First-principles data

1. α-cristobalite SiO2 (101) with silanol number αOH = 4.9 nm⁻² (single silanols), Co atom (in CoHO2; bonded to O, and to 2 O of the surface) of the adsorbed product of the step O-Co(C5H5)* + H2O2 → O-Co(OOH)* + CpH (earlier: CoCp2 binds at O-H and loses Cp as CpH), areal coverage of 0.61 per square nanometer: r²SCAN ΔSCF on r²SCAN+rVV10 geometries (remark: not checked against measurements; the product may have lower forms; about the mean of a spin-split line; functionals disagree widely; less sure for a transition metal in a compound) initial-state part of the Co 2p3/2 shift (relative to Co bonded to 7 C in gaseous CoCp(CO)2) 0.27 eV
2. hydroxylated α-Al2O3(0001) surface with 15.3 bridging OH groups per nm², Co atom (in C5H5Co; bonded to 5 C, and to 3 O of the surface) of the adsorbed product of the step O-H* + CoCp2 → O-Co(C5H5)* + CpH, areal coverage of 0.73 per square nanometer: r²SCAN ΔSCF on r²SCAN+rVV10 geometries (remark: not checked against measurements; the program warned about the relaxation's electronic state; the product may have lower forms; about the mean of a spin-split line; functionals disagree widely; less sure for a transition metal in a compound) initial-state part of the Co 2p3/2 shift (relative to Co bonded to 7 C in gaseous CoCp(CO)2) -1.97 eV
3. hydroxylated m-HfO2(-111) with terminal and bridging OH coverages of 2.3 and 2.3 nm⁻², Co atom (bonded to 5 C and Co; one of 2 alike) of intact adsorbed dicobalt hexacarbonyl tert-butylacetylene, areal coverage of 0.76 per square nanometer: r²SCAN ΔSCF on r²SCAN+rVV10 geometries (remark: not checked against measurements; less sure for a transition metal in a compound) initial-state part of the Co 2p3/2 shift (relative to Co bonded to 5 C and Co in gaseous CCTBA) 0.70 eV